First-principles data

| Compound | Symmetry | Functional | Computed VBM–CBM gap [eV] |
|---|---|---|---|
| trigonal MgBe2As2 | P-3m1 | PBE0-1/3 | 2.10 |